Computed values

SevenNet-0 (machine-learned potential) gives ordered WAl0.5Ga0.5S4 (space group Cm) an enthalpy of formation of -0.58 eV per atom.

r²SCAN predicts that NaMg3ZnPAs2 (space group Pmm2) (remark: doubtful) has a hole effective mass (harmonic mean over directions) of 0.397 m₀.

r²SCAN+D3(BJ)+SOC predicts that TaRh2B4 (space group Immm) (ε_[001] = -1.5%, uniaxial) has a DOS within ~0.2 eV of EF of 0.206 states/eV per atom, a strain energy Es of 3.319 meV per atom and a σ (uniaxial, tension positive) of -7.597 GPa.

r²SCAN predicts that ordered BeZnTe1.5Se0.5 (space group Pm) has an average volume per atom of 24.0 Å³ per atom.

AM05 gives ZrIrCu (space group Cmcm) a DOS within ~0.2 eV of EF of 0.576 states/eV per atom.

r²SCAN predicts that Y2CuZnAs2O2 (space group P-4m2) ((110)-plane biaxial strain: +2.4%, cell clamped out of plane) has a DOS within ~0.2 eV of EF of 0.177 states/eV per atom, a strain energy Es of 11.05 meV per atom and a ⟨σ∥⟩ (tension positive) of 4.128 GPa.

GFN1-xTB (tight binding) predicts that Al4NP2As (space group Pmm2) has an average volume per atom of 18.9 Å³ per atom.

AK13 predicts that Na3MnH6 (space group R-3) has an electron effective mass m* of 3.54 m₀.